Simulation summary

Formula  Space group  Theory  Result
Bi6Al2Ca5  Pbam  r²SCAN+rVV10  mean Bader charge on calcium atoms 1.39 e; mean Bader charge on aluminum atoms 1.27 e; mean Bader charge on bismuth atoms -1.58 e
PdLi2NaCl6  P1  DFT-r2SCAN  average electron effective mass 6.70 mₑ
Mg6AgIn3  P21/m  DFT-r2SCAN  average Bader volume of Mg 8.9 Å^3; average Bader volume of Ag 46.2 Å^3; average Bader volume of In 39.0 Å^3
FeLiI4  P-42c  r²SCAN+U+rVV10  largest on-site spin moment (sphere-integrated) 3.84 μB; average spin splitting in the highest 1 eV of occupied states 0.046 eV; mean spin splitting ⟨ΔEs⟩ of the empty bands (lowest 1 eV) 0.012 eV; energy of the most stable non-altermagnetic spin configuration with respect to the most stable altermagnetic one 0.8 meV per magnetic atom
ZnF3  R-3c  DFT-r2SCAN  Zn-site Vzz -0.40 ×10²¹ V/m²; Zn quadrupolar asymmetry parameter ηQ 0.00; Zn quadrupolar coupling magnitude 1.18 MHz; highest pure quadrupole resonance frequency of zinc 0.353 MHz; F-site Vzz 19.9 ×10²¹ V/m²; F quadrupolar asymmetry parameter ηQ 0.32
Ga10NiY3  Pmmm  DFT-r2SCAN  unscreened free-electron (Drude) plasma energy 3.77 eV; lowest unscreened intraband plasma energy over electric-field directions 2.36 eV; lowest plasmon energy 14.49 eV; solar absorptivity of the opaque material 42 %; luminous transmittance T_lum for a 10 nm thin film 18 %; spectral width of the indefinite-permittivity range 0.00 eV
C19H16AuClN2  Cc  r²SCAN+rVV10  formation energy from the elements -0.01 eV/atom
C13H7ClF3NO2S  P-1  r²SCAN+rVV10  n(F 2p) per atom summed over filled states 5.2; occupied F 2p band centre relative to the VBM -6.00 eV
Zn3CuY  Cmcm  DFT-r2SCAN  lightness (L*) 86; colour parameter a* 1; CIELAB b* 23; metric chroma C*ab 23
Ni2RhSe2  P-1  DFT-r2SCAN  mean Bader charge on nickel atoms 0.32 e; mean Bader charge on rhodium atoms -0.01 e; mean Bader charge on selenium atoms -0.32 e
C10H4O9Sr2  C2/c  r²SCAN+rVV10  splitting of the top two valence bands 0.00 eV
PtPdY2  P2_1/m  DFT-r2SCAN  mean imaginary dielectric constant ε₂ due to interband transitions at wavelengths of 800 to 2500 nm 26
KPaAs2O8  P-3m1  DFT-r2SCAN  mh* (ab plane) 5.8 mₑ; hole effective mass along c 5.3 mₑ
Cu3Pt4Mn  I4/mmm  DFT-r2SCAN  largest on-site spin moment (sphere-integrated) 3.95 μB
NiSrSi  P2_13  DFT-r2SCAN  n(Ni 3d) per atom summed over filled states 9.0; centre of gravity of the occupied Ni 3d states with respect to the Fermi energy -2.01 eV; n(Si 3p) per atom summed over filled states 3.5; centre of gravity of the occupied Si 3p states with respect to the Fermi energy -2.58 eV
pyrochlore bismuth pyrotitanate  -  DFT-r2SCAN  n(Bi 6s) per atom summed over filled states 1.8; occupied Bi 6s band centre relative to the VBM -7.94 eV; n(Bi 6p) per atom summed over filled states 1.2; occupied Bi 6p band centre relative to the VBM -3.91 eV; n(Ti 3d) per atom summed over filled states 1.9; occupied Ti 3d band centre relative to the VBM -3.00 eV